Computed values

r2SCAN meta-GGA gives Mg3BiN (P63/mmc) a density of 5.55 g/cm³, an energy above competing phases of 22 meV/atom, a cohesive energy of 3.06 eV/atom and a states at Fermi level of 0.00 per eV per atom.

r2SCAN meta-GGA predicts that Zn2Hf(CN2)N2 (P-3m1, trigonal) has a density of 6.41 g/cm³ and a cohesive energy of 5.07 eV/atom.

r²SCAN+rVV10 predicts that LiZr2RhIrCuSn2 (R3m) has a density of 9.79 g/cm³, an energy above competing phases of 38 meV/atom and a cohesive energy of 5.47 eV/atom.

r2SCAN meta-GGA predicts that HfZr2O3 (P-62m, hexagonal) has a density of 8.91 g/cm³, an energy above competing phases of 31 meV/atom and a cohesive energy of 7.24 eV/atom.

r2SCAN meta-GGA gives Ca4C (Pm-3m, cubic) a density of 1.92 g/cm³, an energy above competing phases of 298 meV/atom, a cohesive energy of 2.99 eV/atom and a states at Fermi level of 0.15 per eV per atom.

DFT (PBEsol) predicts that CaZr2NbIn2 (P4/mmm) has a density of 6.66 g/cm³, an energy above competing phases of 65 meV/atom and a states at Fermi level of 0.92 per eV per atom.

r2SCAN meta-GGA predicts that LiPd2Sn (Fm-3m, cubic) has a density of 9.00 g/cm³, an energy above competing phases of -50 meV/atom, a cohesive energy of 3.89 eV/atom and a states at Fermi level of 0.38 per eV per atom.

r²SCAN+rVV10 gives Os3P3Te2Se (P2_1/c, monoclinic) a density of 10.20 g/cm³, an energy above competing phases of 22 meV/atom and a cohesive energy of 5.36 eV/atom.

vdW-DF3-opt2 gives Y2InTe4 (R3m, rhombohedral) (treated as non-magnetic) a density of 5.69 g/cm³ and a states at Fermi level of 0.47 per eV per atom.

HSE06 hybrid DFT predicts that BiCuTe2 (P-3m1, trigonal) has a density of 7.35 g/cm³ and an energy above competing phases of 46 meV/atom.

HSEsol predicts that SrSm2Se4 (I-42d, tetragonal) has a density of 6.76 g/cm³ and an energy above competing phases of 6 meV/atom.

r2SCAN meta-GGA gives Zr3CuSi3As3 (P4/nmm) a density of 6.19 g/cm³, an energy above competing phases of 40 meV/atom, a cohesive energy of 5.13 eV/atom and a states at Fermi level of 0.19 per eV per atom.